Calculated properties

As measured, HfSi (FeB type, Pnma) has a density of 10.27 g/cm³. r²SCAN gives HfSi (space group No. 63) a calculated density of 10.17 g/cm^3, a cohesive energy of 6.37 eV per atom and a density of states at the Fermi level of 0.219 per eV per atom.

r²SCAN predicts that VFe6Co (space group No. 139) has a formation energy of -0.11 eV per atom.

r²SCAN gives ZnGa2SiN4 (space group No. 31) an average volume per atom of 10.8 A^3/atom.

Boltzmann equation in PET-MAD, on a structure that the potential relaxed and DFT didn't gives Y2O2Se (space group No. 164) (temperature: 300) an average phonon thermal conductivity at 300 K from Boltzmann transport with an ML potential of 12.82 W m-1 K-1, a lattice thermal conductivity along the most conductive direction at 300 K from the Boltzmann transport equation with a machine-learned potential of 13.53 W m-1 K-1, a lowest directional lattice thermal conductivity at 300 K from the Boltzmann transport equation with a machine-learning interatomic potential of 11.39 W m-1 K-1, a ratio of largest to smallest principal lattice thermal conductivity at 300 K from the phonon Boltzmann equation with a machine-learnt potential of 1.19, an orientation-averaged phonon thermal conductivity at 300 K excluding phonon-isotope scattering (BTE with MLIP force constants) of 13.37 W m-1 K-1 and an average phonon linewidth as a percentage of frequency at 300 K from a BTE calculation with a machine learning potential (MLP) of 1.22 %.

r²SCAN gives OsIr2ZnGa2Ge2 (space group No. 34) a formation energy of -0.28 eV per atom.

AMSET (on r²SCAN's bands) gives ordered Mg0.5Zn0.5Se (space group No. 31) a μ_n (photodiode) of 248.0 cm² V⁻¹ s⁻¹ and a mobility μ_p of holes in the photodiode material of 18.6 cm² V⁻¹ s⁻¹.

r²SCAN gives a Ba2PbTiO6(101) slab (space group No. 99) a surface energy σ of 0.97 J m⁻².

isotropic Eliashberg theory in PBEsol gives Nb2MoSe (space group No. 129) a T_c (isotropic Migdal–Eliashberg) of 6.9 K.

phonons alone in r²SCAN, at 300 K gives DyNiSi (space group No. 62) an electron mean free path λ at 300 K (r2SCAN) of 3.8 nm.

r²SCAN's bands fitted to HSE06's (with spin-orbit coupling) gives ordered Hg0.5Cd0.5Te (space group No. 122) (temperature: 600, bands: hse06, doping: 19) a signed HSE06+SOC energy gap of the underlying bands (negative = overlap) of 0.43 eV.

r²SCAN gives a NaPd3Hg5(322) slab (space group No. 39) a surface energy σ of 0.63 J m⁻².

HSE predicts that ordered In0.5Al0.5F3 (space group No. 149) (temperature: 300) has a lattice thermal conductivity (LTC) along the highest-LTC direction, HSE06-BTE, 300 K of 13.91 W m-1 K-1, a κ_L,avg (300 K, isotopically pure, BTE, HSE06) of 10.00 W m-1 K-1, a Γ_4ph/Γ_total of heat-carrying modes (300 K, BTE, HSE06) of 10.1 %, a phonon MFP at 50% of cumulative κ_L at 300 K from the HSE06 Boltzmann transport equation of 44.3 nm, a lattice contribution to the a-axis thermal conductivity at 300 K (HSE06 + BTE) of 8.04 W m-1 K-1 and a b-axis lattice thermal conductivity at 300 K (HSE06, phonon BTE) of 8.04 W m-1 K-1.

HSE06+D3 gives Bi4Se3 (space group No. 166) a calculated density of 8.87 g/cm^3 and a ΔE vs. competing phases of 6 meV atom⁻¹.

r²SCAN with independent particles and HSE06's gap gives TiSnO4 (space group No. 30) (gap: HSE06, wavelength: 589, thickness: 500) a spread in the absorption edge across light polarizations of 0.03 eV, an α at λ = 589 nm of 0.00 per μm, a photovoltaic efficiency limit for an absorber thickness of 500 nm of 0.0 %, an IPA optical dielectric constant of 4.59 and an Abbe's number of 26.4.

strained cells' levels (r²SCAN, without spin-orbit coupling) gives LiCu2TaTe4 (space group No. 111) (temperature: 600, bands: hse06, carriers: holes, doping: 19) a deformation potential constant for holes of 1.5 eV.

HSE predicts that Ca2Te7O16 (space group No. 5) has a total magnetic moment per atom of 0.00 μ_B/atom.